nitrided SiO2 on 4H-SiC(11-20), C dangling bond (backed by three Si) (charge 0; spin moment 1 μB; 0.8 Å into the 4H-SiC from the interface; nearest its centre are C at 0.0 Å, Si at 1.8 Å and Si at 1.9 Å) in a stack by PBEsol on HSE06 geometries (remark: atoms' shifts narrowly missed their lab check; one small model of the interface) → initial-state C 1s binding-energy shift caused by the defect (one atom 0.0 Å from the defect's centre) 0.49 eV, initial-state Si 2p binding-energy shift caused by the defect (one atom 1.8 Å from the defect's centre) -0.05 eV, initial-state Si 2p binding-energy shift caused by the defect (mean over 2 atoms 1.9 Å from the defect's centre) -0.04 eV, initial-state O 1s binding-energy shift caused by the defect (one atom 2.8 Å from the defect's centre) -0.02 eV, initial-state C 1s binding-energy shift caused by the defect (mean over 3 atoms 2.9 Å from the defect's centre) 0.06 eV, initial-state N 1s binding-energy shift caused by the defect (one atom 3.0 Å from the defect's centre) -0.01 eV